Ir₃V in Pm3̄m, Mg_V, 1 of 8 replaced by DFT-r2SCAN => electronic density of states near the Fermi level (within about 0.4 eV) 0.577 states/eV per atom
GeSi7 in R-3m, B substituting for Si (next to 6 Si), 1 in 28 by DFT (LDA) => electronic density of states near the Fermi level (within about 0.4 eV) 0.471 states/eV per atom
Co₃PtIr₂ in P4/mmm by DFT-r2SCAN => electronic density of states near the Fermi level (within about 0.4 eV) 0.940 states/eV per atom, spin polarization P close to the Fermi level -34.79 %, highest spin moment of any atom 2.228 Bohr magnetons
CrMo₂NbN₄ in P3m1, F_N (next to 6 Mo), 1 of 16 replaced by DFT (LDA) => electronic density of states near the Fermi level (within about 0.4 eV) 0.569 states/eV per atom
Cr3Si-type Nb₃Sb, neutral V_Nb, simulation box of 32 atoms by DFT-r2SCAN (remark: doubtful: the average over energy may be far from the value at the Fermi level itself, and can even change the other way) => electronic density of states near the Fermi level (within about 0.4 eV) 0.630 states/eV per atom
hP12-WB₂, Bi_W, 6.25% Bi-doped by DFT-r2SCAN => electronic density of states near the Fermi level (within about 0.4 eV) 0.270 states/eV per atom
IrLaCa₂ in Pnma by DFT-HSE06 => electronic density of states near the Fermi level (within about 0.4 eV) 0.632 states/eV per atom
Rh₂AgIr₄ in Amm2 by DFT (LDA) => electronic density of states near the Fermi level (within about 0.4 eV) 1.186 states/eV per atom
ScSbSeTe2 in C2/m, neutral Te-on-Se antisite (next to 6 Sb), 30-atom cell by DFT-r2SCAN => electronic density of states near the Fermi level (within about 0.4 eV) 0.188 states/eV per atom
Ga₂TaSr₃O₉ in P3̄m1, Ge_Ga, 1 of 4 replaced by DFT (LDA) => electronic density of states near the Fermi level (within about 0.4 eV) 0.313 states/eV per atom
Ga₂TiHf₂ in P4/mbm, Li_Ga, 1 of 12 replaced by DFT-r2SCAN => electronic density of states near the Fermi level (within about 0.4 eV) 0.608 states/eV per atom, spin polarization P close to the Fermi level 5.64 %, cell spin magnetic moment 13.54 Bohr magnetons, highest spin moment of any atom 1.290 Bohr magnetons
In₂Pd₄YCa in P6̄m2, Sc_Ca, 1 of 4 replaced by DFT-HSE06 => electronic density of states near the Fermi level (within about 0.4 eV) 0.437 states/eV per atom
SnNbS₂Se₂ in P3̄m1, Fe_Sn, 1 of 4 replaced by rVV10 => electronic density of states near the Fermi level (within about 0.4 eV) 0.474 states/eV per atom, highest spin moment of any atom 1.266 Bohr magnetons
GaHf₂As₃ in P4̄m2, Al_Ga, 1 of 8 replaced by HLE17 => electronic density of states near the Fermi level (within about 0.4 eV) 0.393 states/eV per atom
Ni₂PtIrSi₄ in Pm, As_Si (next to 2 Ir, 2 Ni, 2 Pt and 2 Si), 12.5% As-doped by TPSS => electronic density of states near the Fermi level (within about 0.4 eV) 0.302 states/eV per atom
CaCu2Sb2O4Se2 in C2/m, Ge substituting for Sb, 1 in 8 by r2SCAN+D3(BJ) => electronic density of states near the Fermi level (within about 0.4 eV) 0.302 states/eV per atom
FeSi in Pm-3m, Sn substituting for Fe, 6.25% Sn by DFT-r2SCAN => electronic density of states near the Fermi level (within about 0.4 eV) 0.399 states/eV per atom, spin polarization P close to the Fermi level 36.32 %, cell spin magnetic moment 1.931 Bohr magnetons, highest spin moment of any atom 0.860 Bohr magnetons
FeIrCaGe₂ in I4̄m2, Zn_Fe, 1 of 5 replaced by DFT-HSE06 => electronic density of states near the Fermi level (within about 0.4 eV) 0.321 states/eV per atom, spin polarization P close to the Fermi level 15.78 %, cell spin magnetic moment 12.27 Bohr magnetons, highest spin moment of any atom 3.184 Bohr magnetons
Ga₄Mg₆Ba in P6̄m2 by HISS => electronic density of states near the Fermi level (within about 0.4 eV) 0.260 states/eV per atom
Ga₃VHf₄ in I4/mcm by DFT-PBEsol => electronic density of states near the Fermi level (within about 0.4 eV) 0.955 states/eV per atom, Voigt–Reuss–Hill shear modulus 59.97 GPa, E_VRH 156.7 GPa, elastic tensor component C11 233.5 GPa, elastic tensor component C12 111.2 GPa, elastic tensor component C13 75.76 GPa
Pb₃Li₈ in C2/m by r2SCAN+SOC => electronic density of states near the Fermi level (within about 0.4 eV) 0.205 states/eV per atom
Ti3Pt in Pm-3n, Bi substituting for Ti, 1 in 24 by AM05 => electronic density of states near the Fermi level (within about 0.4 eV) 1.180 states/eV per atom
Mg3PtPd2Zn3 in P-62m, Sn substituting for Zn, 1 in 9 by BEEF-vdW => electronic density of states near the Fermi level (within about 0.4 eV) 0.356 states/eV per atom
Sn₁₁AlZr₂₀ in Amm2 by SCAN+rVV10 => electronic density of states near the Fermi level (within about 0.4 eV) 0.581 states/eV per atom